Calculated properties

DFT-LDA predicts that ordered LaBr₂I₀.₅Cl₀.₅ (space group Amm2, orthorhombic) (external pressure of 1 GPa) has a computed direct band gap of 2.272 eV.